| formula | space group | case | method | remark | result |
|---|---|---|---|---|---|
| zinc-blende ZnS(110) surface at a H₂S coverage of one per top Zn, with one third of the H₂S present as SH + H | - | reaction S-H* + SiMe3(NMe2) → S-SiMe3* + HNMe2 (first ligand exchange), A = 1.22 nm² per surface cell | ωB97M-V//r²SCAN+rVV10 | r2SCAN+rVV10 missed its lab check on barriers; a barrierless path may exist; a higher saddle may lie on the way; a lower path may exist; the reference surface relaxed to a lower form; the saddle covers only a later part of the step; the saddle covers only part of the step | reverse activation energy from the adsorbed products 1.12 eV |
| isolated O atom on unsupported monolayer WSe₂ (1H phase) with one upper-surface Se vacancy | - | at the penetration transition state | r²SCAN+rVV10 | the highest hop lies on one face, not in the crossing | z − z_mid (height above the sheet's mid-plane) -2.87 Å; O Bader charge -0.98 e; local magnetic moment of O (PAW sphere) 0.00 μB; shortest distance between the guest O and the Se atoms of the sheet 1.72 Å; largest shift in position of a sheet atom 0.52 Å; energy cost of deforming the sheet 0.92 eV |
| P vacancy near the pseudomorphic In₀.₅Ga₀.₅As/InP(001) interface | - | in the InP, 2.3 Å away from interface 1 | DFT-HSE06 | one site in one model; one charge is only metastable; this method missed its lab check | +3/+2 trap level above the In₀.₅Ga₀.₅As valence band edge -0.01 eV; +3/+1 trap level above the In₀.₅Ga₀.₅As valence band edge -0.24 eV; +2/+1 trap level above the In₀.₅Ga₀.₅As valence band edge -0.48 eV; +1/0 trap level above the In₀.₅Ga₀.₅As valence band edge 0.67 eV; +1/-1 trap level above the In₀.₅Ga₀.₅As valence band edge 0.59 eV |
| InAlP₂, P-4m2 phase, with 6.25% of P replaced by S (1.4 × 10^21 cm^-3) | - | periodically doped ordered alloy, neutral impurities, r2SCAN cell parameters from before doping, excluding SOC | TASK on r²SCAN geometries | not checked against measurements; the sampled k-points may miss some valleys | height of the Fermi level above the conduction band bottom in the undoped crystal with the same free-electron density and a uniform neutralising background 0.306 eV |
| 4H-SiC | P6₃mc, #186 | chlorine at the carbon position adjacent to vanadium at the silicon position, on the quasi-cubic site of C and the quasi-cubic site of Si, net spin 3 μB at charge +1 and 2 μB at charge 0 | DFT-HSE06 | the spin is unsure; depends on the cell's size; from an extrapolated curve; such barriers missed their lab check, and real ones can be far lower | classical hole trapping barrier from configuration-coordinate potential energy curves, defect charge 0 before capture 2.32 eV |
| B1 MgO | - | boron at the magnesium position adjacent to scandium at the magnesium position (B_Mg–Sc_Mg), charge 0, C1 symmetry, atom: the defect's B, with 2 O and 2 Mg as neighbours | DFT-r2SCAN | - | highest local vibrational mode (LVM) frequency with only this atom allowed to move 746 cm^-1; Einstein-oscillator wavenumber ν̃_E for one atom vibrating along its second-stiffest axis in an otherwise rigid lattice 620 cm^-1; single-atom vibrational frequency in the softest direction with all other atoms frozen 499 cm^-1 |
| α-quartz SiO₂ | - | boron in an interstitial position (Bᵢ), N↑ − N↓ equivalent to 0 μB at q = +3 and 1 μB at q = +2 | HISS | one charge is never the lowest (negative U); an unsure charge correction; this method missed its lab check | ε(+3/+2) − E_v 4.25 eV; E_c − ε(+3/+2) 4.73 eV |
| bare Ru(0001) | - | band of the bend of SiH bonded to three Ru (the lower in wavenumber of 2 such; one mode per cell) at the reacting site after the step SiH3(NiPr2) → SiH3* + NiPr2*, 1.0 nm² cell | rev-vdW-DF2 | such values missed their lab check in r2SCAN+rVV10; the product may have lower forms | harmonic wavenumber 534 cm^-1 |
| 2H-phase MoS₂ (P63/mmc) with 4.17% Ru-for-Mo substitution (dopant concentration 7.7×10²⁰ cm⁻³) | - | bulk, neutral dopants in a periodic supercell, pristine r2SCAN+rVV10 lattice constants, C2v site symmetry, SOC neglected | r²SCAN on r²SCAN+rVV10 geometries | not checked against measurements; another form is close in energy, and other methods may prefer it; the valence band edge is ill-defined | dopant-induced energy shift of the lowest-lying state split from the valence-band edge -0.108 eV; lowest-sublevel spectral weight of the split valence band edge E_v 74 %; doping-induced shift of the second-lowest VBM-derived level 0.168 eV; spectral weight in the next-to-lowest level arising from valence band edge splitting 21 % |
| amorphous mixed oxide of indium, gallium and zinc in the atomic proportions 1:4:1 | - | O atom (bonded to 3 Ga; 3.69 Å from the defect) at an O vacancy (charge 0; the missing O was bonded to 2 Ga and 1 Zn; nearest metals Ga at 1.5 Å, Ga at 1.6 Å, Zn at 2.7 Å, Ga at 3.0 Å and Ga at 3.5 Å) | LAK on r²SCAN geometries | such values missed their lab check; a learned potential made the glass | oxygen-17 quadrupolar coupling C_Q 4.95 MHz |
| amorphous Ta₂O₅ network | - | reaction Ta-O + HCl → Ta-Cl + H-O of one molecule with one Ta-O bond, product of attack on a representative 1.93 Å Ta–O bond, attacked Ta initially coordinated by 5 O, leaving O by 2 Ta at 135° to that bond | r²SCAN+rVV10 | a learned potential made the glass; other bonds change too; the molecule falls apart with no barrier; the attacked bond doesn't fully break | Bader charge on the attacked Ta atom 2.90 e; q_Bader(leaving O) -1.30 e; net atomic charge of the molecule's Cl from Bader analysis -0.66 e; q_Bader(transferred H) 0.67 e |
| NH₂/NH-terminated β-Si₃N₄(101̄0) with 4.5 NH₂ nm⁻² and 4.5 NH nm⁻² | - | surface N atom (bonded to 2 H, and to O of the adsorbate; donating an H bond to N; 0.3 Å above the adsorbate-free surface's top heavy atom) beside reacted O2 (split into O (on Si) and H2NO (with NH2 from the slab, with no bond to the surface)), adsorbate coverage of 0.76 per nm² | HSE06 ΔSCF on r²SCAN+rVV10 geometries | its lab check passed, but had no case like this; other products may be lower; less sure, as electrons probably drifted into a level that the hole pulls down | N 1s BE (vs. E_vac of the adsorbate-free surface, one-point calibration to experiment) 405.69 eV; N 1s core-level shift with respect to the substrate line 4.29 eV |
| reaction Hf(CH3O)(MeCp)2(CH3)* → Hf(CH3O)(MeCp)2(CH2)* + H* on Si-terminated HfSi(210) (axes b < c < a) | - | - | optB88-vdW//rev-vdW-DF2 | this method puts whole depositions too far uphill | ΔE_r (each adsorbed species calculated separately) -0.25 eV |
| H-covered GaN(000-1) | - | neutral Sb atom on N's site, H on three top atoms in four, 1.05 nm² cell | HSE06-D3(BJ)//r²SCAN+rVV10 | r2SCAN+rVV10 missed its lab check; includes a rearrangement of the surface | segregation energy from the fifth atomic layer to a covered site in the top atomic layer (negative if favorable) -2.33 eV; energy change on moving the solute from the fifth atomic layer to a threefold top-layer site (negative if favourable) -4.50 eV; segregation energy from the fifth to the third atomic layer (negative if favorable) -0.61 eV |
| β-PbF2(111) | - | reaction Pb* + CO(g) → Pb(CO)* at a top Pb atom (originally bonded to 7 F), 1.35 nm² cell | ωB97M-V//r²SCAN+rVV10 | not checked against measurements; a state may be metastable | ligand-uptake reaction energy 1.23 eV |
| Pca2₁ ZrO₂ with Sc on 6.25% and Mo on 3.12% of the cation sites | - | σ = 0, Zr₂₉Sc₂MoO₆₄ SQS (one configuration), homogeneous P reversal through Pbcm, O anions traversing the metal planes | r²SCAN+rVV10 | - | cell volume per cation at the saddle point 32.89 Å³; theoretical band gap (at the transition state) 2.24 eV |
| N absorbed interstitially just under the Al-terminated (001) surface of CuAl₂ (θ phase) | - | 9.6 N/nm² adlayer (7 per cell), weakest-bound atom placed in its most stable position 2.15 to 5 Å beneath the surface, all others adsorbed | rev-vdW-DF2 | this method missed its lab check on pure metals; the layer reconstructs the surface, and other reconstructions may be lower; a whole plane shifted sideways, so it may depend on the slab's size; metastable, as a structure with another adatom moved lies lower; reference state: metastable, as a structure with another adatom moved lies lower | energy relative to the N adatom -0.35 eV |
| antipolar orthorhombic (Pbca) ZrO₂ doped with 12.5 cat.% La, charge-compensated by oxygen vacancies on 3.12% of the O sites | - | epitaxially strained to the (001) plane of the polar phase at 0% biaxial strain, in its own lowest-energy orientation, single Zr₂₈La₄O₆₂ SQS | HSE06 on r²SCAN+rVV10 geometries | not checked against measurements; the polar phase is strongly distorted | E_HOMO − E_HOMO(polar Pca2_1 film), anion-aligned -0.03 eV; conduction band edge relative to that of the polar Pca21 film, with levels aligned at the anions -0.05 eV |
| ferroelectric orthorhombic (Pca2_1) Hf₀.₅Zr₀.₅O₂(001) sandwiched between RuAl(110) electrodes under short-circuit conditions | - | 8 cation planes thick, ordered alloy, CsCl-type RuAl strained to the film, abrupt single-domain model, polarization referenced to cubic fluorite, 1/2 N added per outermost cation at the top interface, P pointing away from the top interface | r²SCAN+rVV10 | not checked against measurements | normalized out-of-plane polarization P/P_bulk in the middle of the film 98 % |
| EtOH adsorbed on hydroxylated monoclinic ZrO2(001), with 7.5 bridging OH per nm² | - | molecularly adsorbed at 0.93 per nm² | r²SCAN+rVV10 | - | shortest interfacial O-Zr bond, adsorbate O to substrate Zr 2.40 Å; shortest hydrogen-to-acceptor distance, O-H···O, with the H from the adsorbate 1.91 Å; largest O-H bond length change, adsorbed minus free molecule 0.024 Å; largest C-O bond length change, adsorbed minus free molecule 0.019 Å |
| a-In-Ga-O (cation ratio In:Ga = 3:1) | - | O atom (bonded to 4 In; 2.52 Å from the defect) at interstitial H (charge -1; as H on metal; nearest metals In at 1.8 Å, Ga at 2.1 Å, In at 2.7 Å, In at 2.9 Å and In at 3.3 Å) | HSE06 on r²SCAN geometries | such values missed their lab check; a learned potential made the glass; usually not the lowest form at this charge | oxygen-17 quadrupolar coupling C_Q -2.22 MHz |
| clean Pt(111) | - | O atom (bonded to 3 Pt of the surface) of the adsorbed product of the step OH* → O* + H* (earlier: OH is adsorbed alone), adsorbate coverage of 0.94 per nm² | PBEsol ΔSCF on r²SCAN+rVV10 geometries | not checked against measurements; the program warned about the relaxation's electronic state; the product may have lower forms | shift in O 1s core ionisation energy (binding energy plus adsorbate-free surface work function) relative to oxygen attached to 2 H in H₂O gas -3.79 eV |
| reaction CpH* → (Cp)* + H* on Mo/Si-terminated tetragonal MoSi2(110) | - | - | harmonic transition-state theory on RPBE//rev-vdW-DF2 | the barrier may be too low, as DFT didn't follow the whole path | log10 of the forward rate constant in s⁻¹ at 200 °C 4.2; log10 of the forward rate constant in s⁻¹ at 300 °C 5.9; log10 of the forward rate constant in s⁻¹ at 400 °C 7.1; log10 of the site-normalized backward rate constant in s⁻¹ at unit coverages, 300 °C 8.5; log10 γ at 300 °C, γ = reaction probability per gas-surface collision -9.3 |
| bare Al(111) | - | ordered monolayer of the alcohol C18H38O (R-OH → RO* + ½ H2, R = octadecyl), 3.63 molecules per nm², 1 per cell | BEEF-vdW on rev-vdW-DF2 geometries | not checked against measurements; a thicker slab binds a little more weakly | ΔE_rxn per molecule (vs uncoated surface + gas, negative if favourable) -2.28 eV |
| zincblende InP | - | silicon at the indium position adjacent to hydrogen in an interstitial position (Si_In–Hᵢ), charge +1, spin 1/2, about C3v symmetry, nucleus: P with 1 Si at 2.27 Å and 3 In at 2.60 to 2.64 Å, 4.43 Å from the atom with the most spin, mean of 3 alike | DD-PBE0 on HSE06 geometries | this charge is never the stable one; the isotropic part lacks core polarization | A_iso(³¹P) 27.6 MHz; anisotropic part of the ³¹P hyperfine tensor, (A∥ − a_iso)/2 11.1 MHz |
| clean rutile SnO₂(110) surface | - | etch step *OH + *OH → *O + H2O(g) (H2O forming from OH and a neighbouring OH; once the site has reacted with 2 HF), simulation cell of 1.29 nm² | transition-state theory on rev-vdW-DF2//r²SCAN+rVV10 | not checked against measurements; sensitive to the slab's thickness; the initial surface may have a lower form; the products lie above the transition state | log10 rate constant for passage through the transition state (s⁻¹, T = 25 °C) -21.0; log10 rate constant for passage through the transition state (s⁻¹, T = 250 °C) -6.2; log10 rate constant for passage through the transition state (s⁻¹, T = 600 °C) 1.7 |
| F segregated at the Σ5 (310)[001] symmetric tilt grain boundary in fcc Au | - | most open Au substitutional site, solute coverage 1/0.54 nm⁻² | DFT-r2SCAN | this method missed its lab check | impurity segregation energy with respect to the substitutional position in bulk Au (negative = attractive) -0.13 eV |
| amorphous mixed oxide of indium, gallium and zinc in the atomic proportions 2:3:1 | - | In atom (neighbours O at 2.07, 2.09 and 2.12 Å; nearest metal Ga at 3.09 Å; 2.63 Å from the defect) with the most spin in its sphere at an O vacancy holding one H (charge 0; as H on metal; the missing O was bonded to 1 In and 2 Ga; nearest metals Ga at 1.8 Å, Ga at 2.0 Å, In at 2.5 Å, In at 2.6 Å and Ga at 3.5 Å) | LAK on r²SCAN geometries | a learned potential made the glass; it may ionize in a larger cell; this form is never the stable one in HSE06 | local s spin magnetization inside the PAW sphere 0.176 electrons; p spin population ρ_p inside the atom's PAW sphere 0.062 electrons; spin-up minus spin-down d occupation in the atom's PAW sphere -0.001 electrons |
| C interstitial near the interface of SiO₂ on both c-plane faces of 4H-SiC (model no. 3) | - | interface 1 of 4H-SiC(0001) (Si face) with SiO₂, 1.5 Å into the 4H-SiC, 2 C + 1 Si neighbours bonded for q = +2, 1 C + 3 Si for q = -2 | DFT-r2SCAN | one site in one model; the defect moves or rebonds away from this site; its depth differs with its charge; the same calculation in HSE06 missed its lab check | U_eff (q = +1) 0.78 eV; U_eff (q = 0) 1.28 eV |
| HF on Al-terminated Al₃Ti(110) with 15.0 F atoms per nm² preadsorbed | - | in-plane cell area 1.4 nm² | rev-vdW-DF2 | the surface itself rearranges; the layer rearranges into a lower form than its reference; may include a further rebuilding of the surface | d(F–H) in the adsorbate 0.94 Å |
| reaction Rh(EtCp)(chd)* → Rh(cyclo[C(CHCH3)CHCHCHCH])(chd)* + H* on Rh(211) precovered with 1.1 (EtCp) per nm² | - | 1.78 nm² cell, chd: 1,3-cyclohexadiene | harmonic transition-state theory on rev-vdW-DF2 | this method missed its lab check on clean surfaces' barriers; DFT didn't follow the whole path; may be too fast, as any rise to the separated fragments isn't counted | log10(reaction probability per collision from the gas) at 300 °C, site blocking by the layer ignored 0.0 |
| reaction Al(EtCp)Cl2* → AlCl2* + (EtCp)* on Al/Ru-terminated RuAl(110) | - | - | harmonic transition-state theory on optB88-vdW//rev-vdW-DF2 | the same calculation in rev-vdW-DF2 missed its lab check on barriers | log10 of the site-normalized backward rate constant in s⁻¹ at unit coverages, 300 °C 10.0; log10 γ at 300 °C, γ = reaction probability per gas-surface collision 0.0 |